compound	space group	system	functional	remark	result
baddeleyite-type HfO<sub>2</sub>	-	copper-for-hafnium substitution (Cu<sub>Hf</sub>), spin-polarized, total moment 1 μB at charge state 0 and 2 μB at charge state -1, not the lowest-energy structure but a metastable one at charge state 0	r²SCAN	the same atoms are lower as another defect; may be a broken-symmetry spin state; the spin is unsure; the host also self-traps holes; from an extrapolated curve; such barriers missed their lab check, and real ones can be far lower	classical hole capture barrier at charge -1 from the configuration coordinate diagram 0.12 eV; hole capture barrier from Marcus theory (initial charge state -1) 0.15 eV
4H-SiC	P6<sub>3</sub>mc	manganese-for-silicon substitution (Mn<sub>Si</sub>), hexagonal Si site, spin moment 2 μB in charge state +1 and 3 μB in charge state 0	r²SCAN	from an extrapolated curve; such barriers missed their lab check, and real ones can be far lower	classical barrier to electron trapping by the defect in charge state +1, from configuration-coordinate curves 1.06 eV
diamond cubic Si	Fd-3m	S on Si's site next to Sn on Si's site, net spin 1 μB at charge +1 and 0 μB at charge 0	HSE06	from an extrapolated curve; such barriers missed their lab check, and real ones can be far lower	classical barrier to electron trapping by the defect in charge state +1, from configuration-coordinate curves 0.73 eV
β-Ga2O3	C2/m	C on O's site, on the O site with 3 Ga neighbours at a mean 1.87 Å, net spin 0 μB at charge +2 and 1 μB at charge +1, in a metastable form at charge +2	HISS	one charge is never the lowest (negative U); a lower electronic state was found; such barriers missed their lab check, and real ones can be far lower	classical barrier to electron trapping by the defect in charge state +2, from configuration-coordinate curves 0.43 eV; Marcus barrier for electron capture in charge state +2 0.42 eV
baddeleyite (ZrO<sub>2</sub>)	-	tellurium-for-oxygen substitution (Te<sub>O</sub>), O site in a shell of 4 Zr, mean radius 2.21 Å, charge states +5 and +4 with net moments of 1 μB and 0 μB respectively, the +5 state being metastable	HSE06	it has rearranged away from the named sites; one charge is never the lowest (negative U); an unsure charge correction; the host also self-traps holes; such barriers missed their lab check, and real ones can be far lower	classical hole capture barrier at charge +4 from the configuration coordinate diagram 0.00 eV; hole capture barrier from Marcus theory (initial charge state +4) 0.00 eV
beta-Si<sub>3</sub>N<sub>4</sub>	-	phosphorus-for-nitrogen substitution (P<sub>N</sub>), 3-coordinate N site, mean N–Si bond length 1.74 Å, spin-only moments 0 μB (charge 0) and 1 μB (charge -1)	DD-r2SCAN	one charge is never the lowest (negative U); the carrier changes its orbital on the way; from an extrapolated curve; such barriers missed their lab check, and real ones can be far lower	classical barrier to electron trapping by the defect in charge state 0, from configuration-coordinate curves 0.03 eV
InGaZnO<sub>4</sub>	P2/m	silver-for-gallium substitution (Ag<sub>Ga</sub>), cation-ordered structure, total magnetic moment 1 μB for q = -1 and 0 μB for q = -2	HSE06	from an extrapolated curve; such barriers missed their lab check, and real ones can be far lower	classical hole capture barrier at charge -2 from the configuration coordinate diagram 0.57 eV
zinc-blende SiGe	-	palladium-for-silicon substitution (Pd<sub>Si</sub>), atomically ordered alloy, net magnetization 1 μB/cell (q = +1), 0 μB/cell (q = 0)	HISS	the same atoms are lower as another defect; the spin is unsure; a lower electronic state was found; the carrier changes its orbital on the way; from an extrapolated curve; such barriers missed their lab check, and real ones can be far lower	classical hole capture barrier at charge 0 from the configuration coordinate diagram 0.08 eV
alpha-quartz SiO2	P3221	interstitial Ag, net spin 0 μB at charge +1 and 1 μB at charge 0	DD-r2SCAN	one charge is never the lowest (negative U); one vibration describes it poorly; from an extrapolated curve; such barriers missed their lab check, and real ones can be far lower	classical barrier to electron trapping by the defect in charge state +1, from configuration-coordinate curves 0.65 eV
GaN	-	hydrogen-germanium pair (H<sub>i</sub>–Ge<sub>Ga</sub>), spin-polarized, total moment 1 μB at charge state +1 and 0 μB at charge state 0, not the lowest-energy structure but a metastable one at charge state +1	DD-r2SCAN	one charge is never the lowest (negative U); the pair isn't bound at some charges; such barriers missed their lab check, and real ones can be far lower	classical barrier to electron trapping by the defect in charge state +1, from configuration-coordinate curves 0.17 eV; Marcus barrier for electron capture in charge state +1 0.20 eV; classical hole capture barrier at charge 0 from the configuration coordinate diagram 0.10 eV; hole capture barrier from Marcus theory (initial charge state 0) 0.02 eV
AlN	-	vacancy-beryllium pair (V<sub>Al</sub>–Be<sub>Al</sub>), spin-polarized, total moment 1 μB at charge state +1 and 0 μB at charge state 0, not the lowest-energy structure but a metastable one at charge state 0	HISS	the same atoms are lower as another defect; from an extrapolated curve; such barriers missed their lab check, and real ones can be far lower	classical hole capture barrier at charge 0 from the configuration coordinate diagram 0.46 eV
HfZrO<sub>4</sub>	Pc	zirconium vacancy (V<sub>Zr</sub>), μ<sub>tot</sub>(q = -1) = 1 μB, μ<sub>tot</sub>(q = -2) = 0 μB	r²SCAN	such barriers missed their lab check, and real ones can be far lower	classical barrier to electron trapping by the defect in charge state -1, from configuration-coordinate curves 0.76 eV
GaAs	-	vacancy-silicon pair (V<sub>As</sub>–Si<sub>Ga</sub>), μ<sub>tot</sub>(q = +1) = 1 μB, μ<sub>tot</sub>(q = 0) = 0 μB	HISS	one charge is never the lowest (negative U); from an extrapolated curve; such barriers missed their lab check, and real ones can be far lower	classical barrier to electron trapping by the defect in charge state +1, from configuration-coordinate curves 0.39 eV; classical hole capture barrier at charge 0 from the configuration coordinate diagram 0.04 eV
GaP	-	tungsten-for-gallium substitution (W<sub>Ga</sub>), μ<sub>tot</sub>(q = 0) = 1 μB, μ<sub>tot</sub>(q = -1) = 0 μB	DD-r2SCAN	such barriers missed their lab check, and real ones can be far lower	classical barrier to electron trapping by the defect in charge state 0, from configuration-coordinate curves 1.59 eV; Marcus barrier for electron capture in charge state 0 1.57 eV
Si2N2O	Cmc21	vacancy of N, net spin 0 μB at charge +3 and 1 μB at charge +2	r²SCAN	the same atoms are lower as another defect; one charge is never the lowest (negative U); one vibration describes it poorly; such barriers missed their lab check, and real ones can be far lower	classical hole capture barrier at charge +2 from the configuration coordinate diagram 0.68 eV
Ge	-	substitutional gold (Au<sub>Ge</sub>), μ<sub>tot</sub>(q = -1) = 0 μB, μ<sub>tot</sub>(q = -2) = 1 μB	HSE06	the spin is unsure; such barriers missed their lab check, and real ones can be far lower	classical barrier to electron trapping by the defect in charge state -1, from configuration-coordinate curves 0.01 eV; Marcus barrier for electron capture in charge state -1 0.01 eV; hole capture barrier from Marcus theory (initial charge state -2) 0.89 eV